Calculated properties

Within SevenNet-l3i5 (machine-learned potential), Si substituting for As (site 2 of 3) in In3Ga2AlAs6 in P-4m2 (1 in 12) is found to have an energy of substitution of 1.05 eV.

Within GGA-PBE, manganese sulfide in Fm-3m (remark: not the ground state) is found to have a net magnetic moment μ of 2.07 μ_B/atom.